DFT results

With HSE06@PBE, we obtain for the (110) surface of Li4NH in I41/a (6.8 Å film) an electron affinity of 1.4 eV.